Calculations on Ba₂CuN₂ [I4/mmm, tetragonal] with DFT-r2SCAN yield a plasma frequency of 2.04 eV, a rms Fermi velocity of 3.37 ×10⁵ m/s, a resistivity times mean free path of 40.2 ×10⁻¹⁶ Ω m², a lowest plasma frequency of 0.19 eV, a highest plasma frequency of 2.50 eV and a resistivity times mean free path along best axis of 26.8 ×10⁻¹⁶ Ω m².
Calculations on Nb₆InGa [R-3, rhombohedral] with DFT-r2SCAN yield a plasma frequency of 3.69 eV, a rms Fermi velocity of 2.73 ×10⁵ m/s, a resistivity times mean free path of 10.8 ×10⁻¹⁶ Ω m², a lowest plasma frequency of 3.65 eV, a highest plasma frequency of 3.71 eV and a resistivity times mean free path along best axis of 10.7 ×10⁻¹⁶ Ω m².
Calculations on TiCrB4 [Immm] with DFT-r2SCAN yield a plasma frequency of 3.97 eV, a rms Fermi velocity of 5.19 ×10⁵ m/s, a resistivity times mean free path of 17.5 ×10⁻¹⁶ Ω m², a lowest plasma frequency of 3.71 eV, a highest plasma frequency of 4.17 eV and a resistivity times mean free path along best axis of 15.5 ×10⁻¹⁶ Ω m².
Calculations on SrNi4GeP2 [P4/mmm] with DFT-r2SCAN yield a plasma frequency of 4.29 eV, a rms Fermi velocity of 4.10 ×10⁵ m/s, a resistivity times mean free path of 11.3 ×10⁻¹⁶ Ω m², a lowest plasma frequency of 2.44 eV, a highest plasma frequency of 4.96 eV and a resistivity times mean free path along best axis of 8.49 ×10⁻¹⁶ Ω m².